First-principles data

Within r2SCAN+U, trirutile VTa₂O₆ is found to have a shear modulus μ of 93 GPa and a Young's modulus of elasticity of 243 GPa.
Mo₈W [I4/mmm] was studied in r2SCAN meta-GGA, where its shear modulus μ equals 131 GPa and its Young's modulus of elasticity equals 339 GPa.